DFT results

According to HSE06 on r²SCAN geometries, an O atom (bonded to 2 In and 1 Ga; 2.82 Å from the defect) at an O vacancy holding two H (charge +2; as one H on metal and a hydroxyl; the missing O was bonded to 3 In and 1 Zn; nearest metals In at 1.8 Å, Zn at 2.0 Å, In at 2.4 Å, In at 2.6 Å and Ga at 3.5 Å) in InGaZnO4 with an amorphous structure (remark: such values missed their lab check; a learned potential made the glass; includes a lasting rearrangement of the glass) has an electric quadrupole coupling constant C_Q of the O-17 nucleus of 4.20 MHz.